Simulation summary

Calculations on the V_Ge–V_Ge pair in zinc blende SiGe (ordered-alloy cell, N↑ − N↓ equivalent to 0 μB with defect charge 0 and 1 μB with defect charge -1) with r²SCAN + one-dimensional multiphonon theory with HSE06 coupling (remark: the same atoms are lower as another defect; the spin is unsure; may be a broken-symmetry spin state; from an extrapolated curve; other routes probably dominate; such values missed their lab check badly, and real capture can be far faster) yield a direct nonradiative multiphonon hole capture cross section at T = 300 K, initial charge state -1 of 4.3e-14 cm².
Calculations on the Mg_Si–Si_N pair in β-Si3N4 (N site with Si coordination number 3 and average bond distance 1.73 Å, supercell moment 1 μB for charge 0, 0 μB for charge -1, metastable atomic arrangement for charge -1) with r²SCAN + one-dimensional multiphonon theory with HSE06 coupling (remark: such values missed their lab check badly, and real capture can be far faster) yield an electron capture cross section by direct multiphonon emission at 300 K for the defect in charge state 0 of 1.4e-17 cm².
With DD-r²SCAN + one-dimensional multiphonon theory with HSE06 coupling, we obtain for the Ba_Hf–F_O pair in monoclinic HfO2 [P2_1/c, No. 14] (at the O site with 3 Hf neighbors (average distance 2.08 Å), spin moment 1 μB in the +2 charge state and 0 μB in the +1 charge state) (remark: the host also self-traps holes; from an extrapolated curve; such values missed their lab check badly, and real capture can be far faster) a direct nonradiative multiphonon hole capture cross section at T = 300 K, initial charge state +1 of 1.5e-16 cm².
Calculations on Os on Sn's site in rutile SnO2 [P42/mnm] (net spin 2 μB at charge +2 and 3 μB at charge +1, in a metastable form at charge +2) with DD-r²SCAN + one-dimensional multiphonon theory with HSE06 coupling (remark: from an extrapolated curve; other routes probably dominate; such values missed their lab check badly, and real capture can be far faster) yield a direct nonradiative multiphonon hole capture cross section at T = 300 K, initial charge state +1 of 2.5e-20 cm².